Computed values

With DFT-r2SCAN, we obtain for europium dysprosium silicide (Eu3Dy2Si3) (I4/m) a crystallographic density D_x of 6.79 g/cm^3, a decomposition energy (negative if stable) of 9 meV/atom and a total density of states (TDOS) at E_F of 0.49 per eV per atom.
Calculations on HfKTe4TiTl (P2/m) with DFT-r2SCAN yield a formation energy per atom of -0.88 eV/atom.